Relaxed structures from a DFT study of CH3CH2CH2CH3 adsorbed on Co/Si-terminated CoSi2(110)

They can include metastable forms and reference structures, such as a clean host or a free molecule. Learned potentials proposed many of the starting structures, and made any amorphous part.

A slab (C4Co30H10Si60), relaxed in rev-vdW-DF2 with the first 54 atoms held:
104
Lattice="11.3475 0 0 -3.7825 10.6985 0 0 0 25" pbc="T T F"
Co 0 0 6
Si 6.935 0.446 6
Si 9.456 1.337 6
Co 5.043 1.783 6
Si 0.63 2.229 6
Si 3.152 3.12 6
Co -1.261 3.566 6
Si 5.674 4.012 6
Si 8.195 4.904 6
Co 3.783 5.349 6
Si -0.63 5.795 6
Si 1.891 6.687 6
Co -2.522 7.132 6
Si 4.413 7.578 6
Si 6.935 8.47 6
Co 2.522 8.915 6
Si -1.891 9.361 6
Si 0.63 10.253 6
Si 1.261 0.446 7.891
Co 8.195 0.892 7.891
Si 3.783 1.337 7.891
Si 6.304 2.229 7.891
Co 1.891 2.675 7.891
Si 8.826 3.12 7.891
Si 0 4.012 7.891
Co 6.935 4.458 7.891
Si 2.522 4.904 7.891
Si 5.043 5.795 7.891
Co 0.63 6.241 7.891
Si 7.565 6.687 7.891
Si -1.261 7.578 7.891
Co 5.674 8.024 7.891
Si 1.261 8.47 7.891
Si 3.782 9.361 7.891
Co -0.63 9.807 7.891
Si 6.304 10.253 7.891
Co 0 0 9.783
Si 6.935 0.446 9.783
Si 9.456 1.337 9.783
Co 5.043 1.783 9.783
Si 0.63 2.229 9.783
Si 3.152 3.12 9.783
Co -1.261 3.566 9.783
Si 5.674 4.012 9.783
Si 8.195 4.904 9.783
Co 3.783 5.349 9.783
Si -0.63 5.795 9.783
Si 1.891 6.687 9.783
Co -2.522 7.132 9.783
Si 4.413 7.578 9.783
Si 6.935 8.47 9.783
Co 2.522 8.915 9.783
Si -1.891 9.361 9.783
Si 0.63 10.253 9.783
Co 1.889 2.677 11.616
Co 0.627 6.241 11.61
Co -0.633 9.803 11.61
Si 1.26 0.446 11.694
Co 8.194 0.894 11.688
Si 3.783 1.336 11.694
Si 6.287 2.235 11.693
Si 8.839 3.132 11.695
Si -0.006 4.014 11.697
Co 6.938 4.461 11.652
Si 2.524 4.907 11.696
Si 5.032 5.784 11.694
Si 7.592 6.686 11.712
Si -1.271 7.573 11.717
Co 5.679 8.02 11.678
Si 1.26 8.468 11.695
Si 3.772 9.356 11.689
Si 6.318 10.258 11.69
Si 6.857 0.421 13.493
Si 9.53 1.363 13.496
Si 5.659 4.009 13.531
Si 8.205 4.895 13.525
Si 4.349 7.558 13.501
Si 6.991 8.498 13.488
Co 0.024 0.006 13.568
Co 5.021 1.789 13.563
Si 0.682 2.258 13.56
Si 3.092 3.102 13.554
Co -1.249 3.585 13.573
Co 3.772 5.338 13.566
Si -0.551 5.812 13.56
Si 1.834 6.653 13.569
Co -2.502 7.13 13.611
Co 2.5 8.905 13.56
Si -1.825 9.393 13.559
Si 0.569 10.239 13.565
H 8.792 7.147 15.626
H -0.151 8.068 16.084
H 6.565 6.445 16.534
H 6.7 8.219 16.601
C 8.61 7.185 16.742
H -2.261 9.284 16.816
C 7.114 7.278 17
H 9.012 6.222 17.105
C -0.426 8.174 17.146
C -1.933 8.348 17.307
H 0.127 9.037 17.546
H -0.073 7.272 17.67
H 6.907 7.259 18.081
H -2.186 8.465 18.376

A slab (C4Co30H10Si60), relaxed in rev-vdW-DF2 with the first 54 atoms held:
104
Lattice="11.3475 0 0 -3.7825 10.6985 0 0 0 25" pbc="T T F"
Co 0 0 6
Si 6.935 0.446 6
Si 9.456 1.337 6
Co 5.043 1.783 6
Si 0.63 2.229 6
Si 3.152 3.12 6
Co -1.261 3.566 6
Si 5.674 4.012 6
Si 8.195 4.904 6
Co 3.783 5.349 6
Si -0.63 5.795 6
Si 1.891 6.687 6
Co -2.522 7.132 6
Si 4.413 7.578 6
Si 6.935 8.47 6
Co 2.522 8.915 6
Si -1.891 9.361 6
Si 0.63 10.253 6
Si 1.261 0.446 7.891
Co 8.195 0.892 7.891
Si 3.783 1.337 7.891
Si 6.304 2.229 7.891
Co 1.891 2.675 7.891
Si 8.826 3.12 7.891
Si 0 4.012 7.891
Co 6.935 4.458 7.891
Si 2.522 4.904 7.891
Si 5.043 5.795 7.891
Co 0.63 6.241 7.891
Si 7.565 6.687 7.891
Si -1.261 7.578 7.891
Co 5.674 8.024 7.891
Si 1.261 8.47 7.891
Si 3.782 9.361 7.891
Co -0.63 9.807 7.891
Si 6.304 10.253 7.891
Co 0 0 9.783
Si 6.935 0.446 9.783
Si 9.456 1.337 9.783
Co 5.043 1.783 9.783
Si 0.63 2.229 9.783
Si 3.152 3.12 9.783
Co -1.261 3.566 9.783
Si 5.674 4.012 9.783
Si 8.195 4.904 9.783
Co 3.783 5.349 9.783
Si -0.63 5.795 9.783
Si 1.891 6.687 9.783
Co -2.522 7.132 9.783
Si 4.413 7.578 9.783
Si 6.935 8.47 9.783
Co 2.522 8.915 9.783
Si -1.891 9.361 9.783
Si 0.63 10.253 9.783
Co 8.199 0.894 11.645
Co 1.89 2.675 11.611
Co 0.628 6.236 11.611
Co -0.634 9.809 11.616
Si 1.254 0.448 11.698
Si 3.785 1.339 11.695
Si 6.294 2.215 11.694
Si 8.853 3.118 11.713
Si -0.01 4.004 11.717
Co 6.94 4.453 11.683
Si 2.521 4.901 11.694
Si 5.032 5.79 11.689
Si 7.578 6.691 11.69
Si -1.263 7.579 11.693
Co 5.673 8.027 11.69
Si 1.26 8.468 11.693
Si 3.764 9.368 11.694
Si 6.317 10.265 11.695
Si 6.929 0.444 13.535
Si 9.453 1.32 13.53
Si 5.6 3.99 13.495
Si 8.257 4.933 13.492
Si 4.33 7.553 13.49
Si 7.011 8.498 13.494
Co 0.009 0.022 13.573
Co 5.034 1.767 13.564
Si 0.713 2.247 13.56
Si 3.095 3.087 13.573
Co -1.242 3.557 13.612
Co 3.757 5.339 13.56
Si -0.569 5.823 13.551
Si 1.829 6.672 13.566
Co -2.498 7.139 13.568
Co 2.496 8.922 13.563
Si -1.841 9.392 13.561
Si 0.568 10.232 13.555
H -1.239 3.59 15.612
H 7.598 2.952 15.96
H 0.958 4.255 16.606
C -1.141 3.672 16.737
H -0.176 5.623 16.708
H 8.608 5.112 16.843
C 7.733 3.135 17.038
H -0.923 2.638 17.058
C 0.019 4.598 17.067
C 8.862 4.131 17.288
H 6.774 3.499 17.436
H 7.949 2.162 17.509
H 0.173 4.651 18.156
H 8.97 4.311 18.373

A slab (C4Co30H10Si60), relaxed in rev-vdW-DF2 with the first 54 atoms held:
104
Lattice="11.3475 0 0 -3.7825 10.6985 0 0 0 25" pbc="T T F"
Co 0 0 6
Si 6.935 0.446 6
Si 9.456 1.337 6
Co 5.043 1.783 6
Si 0.63 2.229 6
Si 3.152 3.12 6
Co -1.261 3.566 6
Si 5.674 4.012 6
Si 8.195 4.904 6
Co 3.783 5.349 6
Si -0.63 5.795 6
Si 1.891 6.687 6
Co -2.522 7.132 6
Si 4.413 7.578 6
Si 6.935 8.47 6
Co 2.522 8.915 6
Si -1.891 9.361 6
Si 0.63 10.253 6
Si 1.261 0.446 7.891
Co 8.195 0.892 7.891
Si 3.783 1.337 7.891
Si 6.304 2.229 7.891
Co 1.891 2.675 7.891
Si 8.826 3.12 7.891
Si 0 4.012 7.891
Co 6.935 4.458 7.891
Si 2.522 4.904 7.891
Si 5.043 5.795 7.891
Co 0.63 6.241 7.891
Si 7.565 6.687 7.891
Si -1.261 7.578 7.891
Co 5.674 8.024 7.891
Si 1.261 8.47 7.891
Si 3.782 9.361 7.891
Co -0.63 9.807 7.891
Si 6.304 10.253 7.891
Co 0 0 9.783
Si 6.935 0.446 9.783
Si 9.456 1.337 9.783
Co 5.043 1.783 9.783
Si 0.63 2.229 9.783
Si 3.152 3.12 9.783
Co -1.261 3.566 9.783
Si 5.674 4.012 9.783
Si 8.195 4.904 9.783
Co 3.783 5.349 9.783
Si -0.63 5.795 9.783
Si 1.891 6.687 9.783
Co -2.522 7.132 9.783
Si 4.413 7.578 9.783
Si 6.935 8.47 9.783
Co 2.522 8.915 9.783
Si -1.891 9.361 9.783
Si 0.63 10.253 9.783
Co 8.194 0.893 11.615
Co 6.931 4.458 11.609
Co 5.672 8.019 11.609
Si 1.245 0.45 11.691
Si 3.796 1.346 11.693
Si 6.299 2.23 11.696
Co 1.894 2.678 11.661
Si 8.826 3.124 11.695
Si -0.013 4.004 11.694
Si 2.547 4.907 11.713
Si 5.032 5.789 11.717
Co 0.636 6.238 11.674
Si 7.565 6.684 11.695
Si -1.272 7.57 11.69
Si 1.277 8.472 11.692
Si 3.781 9.361 11.694
Co -0.631 9.807 11.69
Si 6.304 10.249 11.693
Si 0.596 2.218 13.52
Si 3.178 3.114 13.515
Si -0.687 5.781 13.504
Si 1.936 6.711 13.502
Si -1.973 9.333 13.489
Si 0.708 10.279 13.494
Co 11.323 -0.001 13.561
Si 6.99 0.471 13.559
Si 9.398 1.321 13.556
Co 5.058 1.798 13.571
Co 10.071 3.56 13.564
Si 5.753 4.029 13.559
Si 8.132 4.872 13.57
Co 3.799 5.348 13.612
Co 8.804 7.119 13.562
Si 4.479 7.611 13.553
Si 6.871 8.448 13.568
Co 2.546 8.918 13.57
H 3.837 5.374 15.604
H 1.323 4.796 16.005
H 6.08 5.938 16.555
C 3.967 5.423 16.728
H 4.998 7.339 16.722
H 2.419 6.91 16.903
H 4.157 4.374 17.017
C 5.166 6.301 17.049
C 1.488 4.958 17.083
C 2.653 5.914 17.323
H 1.684 3.972 17.534
H 0.55 5.345 17.508
H 5.35 6.318 18.135
H 2.794 6.068 18.407

A slab (C4Co30H10Si60), relaxed in rev-vdW-DF2 with the first 54 atoms held:
104
Lattice="11.3475 0 0 -3.7825 10.6985 0 0 0 25" pbc="T T F"
Co 0 0 6
Si 6.935 0.446 6
Si 9.456 1.337 6
Co 5.043 1.783 6
Si 0.63 2.229 6
Si 3.152 3.12 6
Co -1.261 3.566 6
Si 5.674 4.012 6
Si 8.195 4.904 6
Co 3.783 5.349 6
Si -0.63 5.795 6
Si 1.891 6.687 6
Co -2.522 7.132 6
Si 4.413 7.578 6
Si 6.935 8.47 6
Co 2.522 8.915 6
Si -1.891 9.361 6
Si 0.63 10.253 6
Si 1.261 0.446 7.891
Co 8.195 0.892 7.891
Si 3.783 1.337 7.891
Si 6.304 2.229 7.891
Co 1.891 2.675 7.891
Si 8.826 3.12 7.891
Si 0 4.012 7.891
Co 6.935 4.458 7.891
Si 2.522 4.904 7.891
Si 5.043 5.795 7.891
Co 0.63 6.241 7.891
Si 7.565 6.687 7.891
Si -1.261 7.578 7.891
Co 5.674 8.024 7.891
Si 1.261 8.47 7.891
Si 3.782 9.361 7.891
Co -0.63 9.807 7.891
Si 6.304 10.253 7.891
Co 0 0 9.783
Si 6.935 0.446 9.783
Si 9.456 1.337 9.783
Co 5.043 1.783 9.783
Si 0.63 2.229 9.783
Si 3.152 3.12 9.783
Co -1.261 3.566 9.783
Si 5.674 4.012 9.783
Si 8.195 4.904 9.783
Co 3.783 5.349 9.783
Si -0.63 5.795 9.783
Si 1.891 6.687 9.783
Co -2.522 7.132 9.783
Si 4.413 7.578 9.783
Si 6.935 8.47 9.783
Co 2.522 8.915 9.783
Si -1.891 9.361 9.783
Si 0.63 10.253 9.783
Co 8.197 0.891 11.617
Co 6.936 4.462 11.609
Co 5.68 8.022 11.61
Si 1.248 0.439 11.692
Si 3.797 1.334 11.69
Si 6.304 2.233 11.692
Co 1.891 2.675 11.691
Si 8.827 3.123 11.696
Si -0.018 4.012 11.693
Si 2.532 4.915 11.692
Si 5.042 5.796 11.696
Co 0.625 6.242 11.659
Si 7.58 6.689 11.718
Si -1.283 7.567 11.713
Si 1.276 8.471 11.694
Si 3.783 9.357 11.694
Co -0.633 9.8 11.67
Si 6.308 10.252 11.695
Si 0.551 2.204 13.493
Si 3.234 3.15 13.489
Si -0.646 5.778 13.516
Si 1.921 6.691 13.52
Si -1.935 9.357 13.506
Si 0.683 10.27 13.509
Si 6.989 0.458 13.556
Si 9.402 1.318 13.558
Co 5.067 1.787 13.559
Co 10.063 3.569 13.571
Si 5.736 4.04 13.573
Si 8.123 4.866 13.558
Co 3.8 5.367 13.564
Co 8.815 7.122 13.613
Si 4.479 7.607 13.565
Si 6.865 8.45 13.555
Co 2.541 8.912 13.565
Co 7.547 10.685 13.57
H 8.769 7.114 15.603
H -0.194 8.11 15.998
H 6.626 6.246 16.558
C 8.647 7.052 16.727
H 6.694 8.012 16.759
H 9.103 6.081 16.989
H -2.303 9.157 16.952
C 7.164 7.063 17.063
C -0.408 8.106 17.079
C -1.908 8.2 17.341
H 0.01 7.174 17.491
H 0.137 8.949 17.528
H 7.015 6.949 18.148
H -2.099 8.214 18.429

A slab (C4Co30H10Si60), relaxed in rev-vdW-DF2 with the first 54 atoms held:
104
Lattice="11.3475 0 0 -3.7825 10.6985 0 0 0 25" pbc="T T F"
Co 0 0 6
Si 6.935 0.446 6
Si 9.456 1.337 6
Co 5.043 1.783 6
Si 0.63 2.229 6
Si 3.152 3.12 6
Co -1.261 3.566 6
Si 5.674 4.012 6
Si 8.195 4.904 6
Co 3.783 5.349 6
Si -0.63 5.795 6
Si 1.891 6.687 6
Co -2.522 7.132 6
Si 4.413 7.578 6
Si 6.935 8.47 6
Co 2.522 8.915 6
Si -1.891 9.361 6
Si 0.63 10.253 6
Si 1.261 0.446 7.891
Co 8.195 0.892 7.891
Si 3.783 1.337 7.891
Si 6.304 2.229 7.891
Co 1.891 2.675 7.891
Si 8.826 3.12 7.891
Si 0 4.012 7.891
Co 6.935 4.458 7.891
Si 2.522 4.904 7.891
Si 5.043 5.795 7.891
Co 0.63 6.241 7.891
Si 7.565 6.687 7.891
Si -1.261 7.578 7.891
Co 5.674 8.024 7.891
Si 1.261 8.47 7.891
Si 3.782 9.361 7.891
Co -0.63 9.807 7.891
Si 6.304 10.253 7.891
Co 0 0 9.783
Si 6.935 0.446 9.783
Si 9.456 1.337 9.783
Co 5.043 1.783 9.783
Si 0.63 2.229 9.783
Si 3.152 3.12 9.783
Co -1.261 3.566 9.783
Si 5.674 4.012 9.783
Si 8.195 4.904 9.783
Co 3.783 5.349 9.783
Si -0.63 5.795 9.783
Si 1.891 6.687 9.783
Co -2.522 7.132 9.783
Si 4.413 7.578 9.783
Si 6.935 8.47 9.783
Co 2.522 8.915 9.783
Si -1.891 9.361 9.783
Si 0.63 10.253 9.783
Co 8.194 0.891 11.609
Co 6.932 4.454 11.61
Co 5.67 8.026 11.615
Co -0.627 9.809 11.649
Si 1.251 0.431 11.694
Si 3.811 1.334 11.713
Si 6.295 2.223 11.716
Co 1.898 2.669 11.688
Si 8.824 3.118 11.693
Si -0.011 4.008 11.689
Si 2.535 4.909 11.69
Si 5.042 5.796 11.694
Co 0.629 6.243 11.688
Si 7.564 6.686 11.694
Si -1.279 7.584 11.694
Si 1.274 8.481 11.695
Si 3.776 9.362 11.697
Si 6.306 10.254 11.695
Si 0.55 2.204 13.49
Si 3.225 3.152 13.485
Si -0.71 5.77 13.492
Si 1.966 6.713 13.496
Si -1.902 9.359 13.534
Si 0.632 10.239 13.53
Si 7.018 0.461 13.556
Si 9.398 1.304 13.572
Co 5.067 1.775 13.611
Co 10.06 3.557 13.559
Si 5.74 4.042 13.557
Si 8.132 4.889 13.566
Co 3.807 5.357 13.568
Co 8.801 7.139 13.563
Si 4.465 7.609 13.561
Si 6.871 8.447 13.556
Co 2.532 8.935 13.573
Co 7.554 10.682 13.565
H 5.114 1.789 15.623
H 2.54 1.653 16.058
H 7.42 2 16.567
H 6.61 3.581 16.636
C 5.247 1.887 16.743
H 3.983 3.63 16.79
C 6.586 2.551 17.027
H 5.243 0.842 17.099
C 2.729 1.888 17.119
C 4.043 2.644 17.289
H 1.872 2.472 17.487
H 2.748 0.931 17.664
H 6.767 2.6 18.112
H 4.217 2.858 18.359
